First-principles data

| formula | space group | method | remark | excess enthalpy over a mechanical mixture of P63/mmc MgTe and P63/mmc NiTe [meV atom⁻¹] |
|---|---|---|---|---|
| magnesium nickel telluride Mg2NiTe3 | P6322, #182 | r2SCAN | not the ground state; doubtful: the cell and its end members may not have kept one structure | 184.1 |